Simulation summary

Mg2RhAlIn2 (space group C2/m) by hybrid DFT (HSE06) (remark: doubtful: the cell and its end members may not have kept one structure) -> energy of mixing from Mg2RhAl3 and Mg2RhIn3 in the R-3m structure 23.03 meV/atom